Simulation summary

With r2SCAN+rVV10, we obtain for hafnium disulfide (0001) deposited on La4Ti3O12(0001) an interface separation energy of 0.389 J m-2, a closest atomic contact across the interface of 3.14 Å and an interface dipole of 0.300 eV.
With r2SCAN+rVV10, we obtain for gallium phosphide (110) deposited on trigonal silicon nitride (10-10) an interface separation energy of 1.47 J m-2, a closest atomic contact across the interface of 2.00 Å and an interface dipole of 1.07 eV.
Calculations on tin disulfide (0001) deposited on hexagonal gallium nitride (0001)A with r2SCAN+rVV10 with HSE06 band edges yield a valence band offset ΔE_v (positive if lower in the substrate) of 0.662 eV and a conduction band offset ΔE_c (positive if lower in the substrate) of -0.255 eV.
Calculations on strontium telluride (100) deposited on barium selenide (100), coincidence cell 2 with r2SCAN+rVV10 with HSE06 band edges yield a valence band offset ΔE_v (positive if lower in the substrate) of 0.476 eV and a conduction band offset ΔE_c (positive if lower in the substrate) of 0.00583 eV.
Calculations on nickel carbide (01-12) deposited on lithium antimonide (110), coincidence cell 2 with r2SCAN+rVV10 (remark: this method failed a lab check: work of separation) yield an interface separation energy of 2.27 J m-2.
With r2SCAN+rVV10 with HSE06 band edges, we obtain for a WSSe/HfSSe heterobilayer a conduction band offset ΔE_c (positive if lower in the bottom layer) of 1.44 eV.
With r2SCAN+rVV10 with HSE06 band edges, we obtain for sodium bromide (100) deposited on barium germanate (001) a valence band offset ΔE_v (positive if lower in the substrate) of 0.553 eV and a conduction band offset ΔE_c (positive if lower in the substrate) of 0.385 eV.
With r2SCAN+rVV10 with HSE06 band edges, we obtain for scandium disilicate (010) deposited on InSiTe3(0001) a valence band offset ΔE_v (positive if lower in the substrate) of -1.77 eV and a conduction band offset ΔE_c (positive if lower in the substrate) of 3.74 eV.
Calculations on zinc telluride (110) deposited on BaMg2Sb2(0001) with r2SCAN+rVV10 with HSE06 band edges yield a valence band offset ΔE_v (positive if lower in the substrate) of -0.291 eV and a conduction band offset ΔE_c (positive if lower in the substrate) of 0.577 eV.
With r2SCAN+rVV10, we obtain for Fm-3m Cu(111) on Fm-3m MgO(100) a closest atomic contact across the interface of 2.41 Å and an interface dipole of 1.81 eV.
With r2SCAN+rVV10, we obtain for cadmium bromide (0001) [4H polytype] deposited on CsS(101), coincidence cell 2 an interface separation energy of 0.146 J m-2, a closest atomic contact across the interface of 3.58 Å and an interface dipole of 1.09 eV.
With r2SCAN+rVV10, we obtain for Cmce Ga(100) on Fm-3m Li2O(111) (remark: this method failed a lab check: work of separation) an interface separation energy of 0.611 J m-2.